Simulation summary

Al2SSe in P-6m2, #187 by LDA => E_f -0.84 eV/atom
titanium tantalum carbide TiTaC2 in R-3m, #166 by WC (remark: doubtful: it includes the strain energy of another functional's geometry) => E_f -0.92 eV/atom